r2SCAN gives CuGe2La (space group Cmcm, No. 63) a net magnetization of 0.00 Bohr magnetons per atom.
r2SCAN predicts that Ga3IrY3 (space group Cmcm, No. 63) (remark: the magnetic order is undecided) has a net magnetization of 0.06 Bohr magnetons per atom.
r2SCAN+rVV10 gives CrHg3O6 (space group P-1, No. 2) a net magnetization of 0.00 Bohr magnetons per atom.
r2SCAN predicts that GaN5Sr6 (space group P6_3/mcm, No. 193) has a net magnetization of 0.00 Bohr magnetons per atom.